First-principles data

compound; symmetry; case; theory; remark; result
wurtzite AlN; P63mc; As on Al's site, charge -1, 1 unpaired electron, no free-carrier scattering, 1e20 defects/cm³; r²SCAN + T-matrix and Boltzmann transport; "this method missed its lab check on dopants that give free carriers; the defect's scattering is probably a little low; leaves out scattering by the defect's spin or reorientation"; "average defect scattering rate of 2 THz phonons from the force-constant difference alone 1.6 ns⁻¹; average defect scattering rate of 3 THz phonons from the force-constant difference alone 14 ns⁻¹; average defect scattering rate of 4 THz phonons from the force-constant difference alone 140 ns⁻¹; average defect scattering rate of 6 THz phonons from the force-constant difference alone 150 ns⁻¹; average defect scattering rate of 8 THz phonons from the force-constant difference alone 140 ns⁻¹; average defect scattering rate of 12 THz phonons from the force-constant difference alone 150 ns⁻¹"
zinc oxide (ZnO); -; K-on-Zn substitution, q = -1, defect density 1×10²⁰ cm⁻³, without phonon-carrier scattering; r²SCAN + T-matrix and Boltzmann transport; "this method missed its lab check on dopants that give free carriers; the defect's scattering is probably a little low"; "average defect scattering rate of 1.5 THz phonons from the force-constant difference alone 24 ns⁻¹; average defect scattering rate of 2 THz phonons from the force-constant difference alone 140 ns⁻¹; average defect scattering rate of 3 THz phonons from the force-constant difference alone 57 ns⁻¹; average defect scattering rate of 4 THz phonons from the force-constant difference alone 49 ns⁻¹"
indium gallium zinc oxide (ZnInGaO₄); R3m; point defect Cr_Zn, ordered model, charge +2, 2 unpaired electrons, no free-carrier scattering, 1e20 defects/cm³; HSE06 (partly with r²SCAN force constants) + T-matrix and Boltzmann transport; "the same calculation in r2SCAN missed its lab check on dopants that give free carriers; the defect's scattering is probably a little low; leaves out scattering by the defect's spin or reorientation; the real, disordered material conducts heat much less well"; "average defect scattering rate of 0.5 THz phonons from the force-constant difference alone 0.019 ns⁻¹; average defect scattering rate of 1.5 THz phonons from the force-constant difference alone 3.7 ns⁻¹"
diamond (carbon); -; point defect Zn_C, neutral, 2 unpaired electrons, 1e20 defects/cm³; HSE06 (partly with r²SCAN force constants) + T-matrix and Boltzmann transport; "the same calculation in r2SCAN missed its lab check; leaves out scattering by the defect's spin or reorientation; rough, as its spin state depends on the k-points"; "average defect scattering rate of 4 THz phonons from the force-constant difference alone 19 ns⁻¹; average defect scattering rate of 6 THz phonons from the force-constant difference alone 360 ns⁻¹; average defect scattering rate of 8 THz phonons from the force-constant difference alone 630 ns⁻¹; average defect scattering rate of 12 THz phonons from the force-constant difference alone 180 ns⁻¹; average defect scattering rate of 16 THz phonons from the force-constant difference alone 230 ns⁻¹; average defect scattering rate of 24 THz phonons from the force-constant difference alone 130 ns⁻¹"
magnesium oxide (MgO); -; point defect Pb_Mg, charge +2, no free-carrier scattering, 1e20 defects/cm³; PBEsol (partly with r²SCAN force constants) + T-matrix and Boltzmann transport; "the same calculation in r2SCAN missed its lab check on dopants that give free carriers; the defect's scattering is probably a little low"; "average defect scattering rate of 2 THz phonons from the force-constant difference alone 0.13 ns⁻¹; average defect scattering rate of 3 THz phonons from the force-constant difference alone 0.85 ns⁻¹; average defect scattering rate of 4 THz phonons from the force-constant difference alone 2.7 ns⁻¹; average defect scattering rate of 6 THz phonons from the force-constant difference alone 14 ns⁻¹; average defect scattering rate of 8 THz phonons from the force-constant difference alone 86 ns⁻¹; average defect scattering rate of 12 THz phonons from the force-constant difference alone 220 ns⁻¹"
4H-silicon carbide; -; point defect Nᵢ, 4H polytype, charge -1, no free-carrier scattering, 1e20 defects/cm³; r²SCAN + T-matrix and Boltzmann transport; "this method missed its lab check on dopants that give free carriers; the defect's scattering is probably a little low"; "average defect scattering rate of 2 THz phonons from the force-constant difference alone 0.48 ns⁻¹; average defect scattering rate of 3 THz phonons from the force-constant difference alone 3.3 ns⁻¹; average defect scattering rate of 4 THz phonons from the force-constant difference alone 20 ns⁻¹; average defect scattering rate of 6 THz phonons from the force-constant difference alone 110 ns⁻¹; average defect scattering rate of 8 THz phonons from the force-constant difference alone 78 ns⁻¹; average defect scattering rate of 12 THz phonons from the force-constant difference alone 89 ns⁻¹"
ZnTe; F-43m; H on Te's site, charge +1, H relaxed off the site, like an interstitial beside a vacancy, no free-carrier scattering, 1e20 defects/cm³; PBEsol (partly with r²SCAN force constants) + T-matrix and Boltzmann transport; "the same calculation in r2SCAN missed its lab check on dopants that give free carriers; the defect's scattering is probably a little low"; "average defect scattering rate of 0.5 THz phonons from the force-constant difference alone 0.85 ns⁻¹; average defect scattering rate of 1 THz phonons from the force-constant difference alone 84 ns⁻¹; average defect scattering rate of 1.5 THz phonons from the force-constant difference alone 69 ns⁻¹; average defect scattering rate of 2 THz phonons from the force-constant difference alone 72 ns⁻¹"